| formula | space group | method | interband imaginary permittivity ε″ at 0.5 eV | interband imaginary permittivity ε″ at 0.75 eV | interband imaginary permittivity ε″ at 1 eV | interband imaginary permittivity ε″ at 1.25 eV | interband imaginary permittivity ε″ at 1.5 eV | interband imaginary permittivity ε″ at 2 eV |
|---|---|---|---|---|---|---|---|---|
| Ag3GaAl6 intermetallic | P-3m1 | DFT (r2SCAN) | 145 | 114 | 87 | 59 | 39 | 26 |
| Zr2Cu2GeSiAs2 | P-4m2 | DFT (r2SCAN) | 38 | 34 | 25 | 22 | 20 | 19 |